First-principles data

We ran r²SCAN+rVV10 on carbonyl sulfide (No. 160) and found that its crystallographic density D$_x$ is 1.64 g/cm3, its energy relative to competing phases is 162 meV/atom and its energy of cohesion is 5.07 eV per atom.

When CsPb$_2$CoO$_6$ (No. 162) is calculated with r²SCAN+rVV10, the crystallographic density D$_x$ is 6.18 g/cm3, the energy relative to competing phases is 35 meV/atom and the energy of cohesion is 4.16 eV per atom.

When RbLiMg$_2$F$_6$ (No. 162) is calculated with r2SCAN, the E$_{form}$ is -3.52 eV per atom.

When Heusler TbAu₂In is calculated with r2SCAN, the crystallographic density D$_x$ is 13.20 g/cm3 and the total density of states (TDOS) at E$_F$ is 0.38 per eV per atom.

We ran the RPA on formation and cohesion (on PBEsol's orbitals) on ZrSb (No. 194) and found that its cohesive energy E$_{coh}$ from ACFDT-RPA is 5.12 eV per atom.

We ran r²SCAN+U on CuCoF6 (C2/c) and found that its E$_{form}$ is -1.89 eV per atom.

We ran r2SCAN on Rh2CuIn (Fm-3m) and found that its E$_{form}$ is -0.21 eV per atom.

We ran r2SCAN on GeTcO$_4$ (No. 63) and found that its largest atomic magnetic moment is 1.63 μB, its magnetization is 0.00 T and its ferromagnetic stabilization energy relative to the lowest competing magnetic order is -29 meV per magnetic atom.